Computed values

Calculations on the dissociation of adsorbed SiHCl2 into adsorbed SiHCl and Cl on Ru(0001) with RPBE//rev-vdW-DF2 (remark: the barrier may be far too high, as the path may not begin at the reactant's lowest pose) yield an E_a from the adsorbed reactant of 0.75 eV. Calculations on Mo(CH3)Br3(ads) → MoBr3(ads) + CH3(ads) on Mo(110) with r²SCAN+rVV10//rev-vdW-DF2 (remark: the same calculation in rev-vdW-DF2 missed its lab check; the path may rise further; only an estimate, as no saddle converged; a reactant or product has no intact minimum; further bonds break past the saddle) yield an E_a from the adsorbed reactant of 0.04 eV.